(100) AgIn surface in P21/m, monoclinic, 13.0 Å film
functional: PET-OMAD-S (machine-learned potential)
surface energy γ: 0.58 J m⁻²

RuIrCuAl in P4mm, tetragonal, Ag replacing Cu, 1 in 8
functional: r²SCAN+SOC
D(E) averaged from about 0.4 eV below to about 0.4 eV above EF: 0.684 states/eV per atom

Zr3VIn2C2 in P3m1, P substituting for C (next to 3 V and 3 Zr), 1 in 8
functional: r²SCAN+D3(BJ)-ATM
spin polarization near EF: -0.03 %
largest on-site spin moment: 1.391 μ_B

Mg4Zn3NiO8 in P3m1, trigonal
functional: AM05+U
largest on-site spin moment: 1.780 μ_B

(10-10) Sc3As2S surface in P-3m1, trigonal, 16.3 Å film
functional: r²SCAN+D3(BJ)
D(E) averaged from about 0.2 eV below to about 0.2 eV above EF: 0.525 states/eV per atom

V2Mo2Al3 in R-3m, rhombohedral, neutral Mo-site vacancy, 28-atom cell
functional: DFT (r2SCAN)
D(E) averaged from about 0.4 eV below to about 0.4 eV above EF: 0.579 states/eV per atom

MgLaRhGe2 in I-4m2, (100) surface, 10.4 Å film
functional: DFT (PBEsol)
WF: 3.68 eV

(010) Sc3AsTe surface in P21/m, monoclinic, 7.9 Å film
functional: DFT (PBEsol)
surface energy γ: 1.27 J m⁻²

Ti4Pt3NiGe4 in P-4m2, tetragonal, As replacing Ge (4-fold site), 1 in 16
functional: r²SCAN+SOC
remark: doubtful: it includes the strain energy of another functional's geometry
substitution energy: 0.47 eV

Sr2In7Ge in P-4m2, tetragonal
functional: DFT (PBEsol)
D(E) averaged from about 0.4 eV below to about 0.4 eV above EF: 0.340 states/eV per atom

HfPdIn2 in P4/mmm, tetragonal, Ge replacing In, 1 in 16
functional: WC
remark: doubtful: it includes the strain energy of another functional's geometry
substitution energy: 0.08 eV

anti-bixbyite Mg3N2, W replacing Mg, 1 in 24
functional: DFT (PBEsol)
net spin magnetization integrated over the cell: 1.926 μ_B
largest on-site spin moment: 0.688 μ_B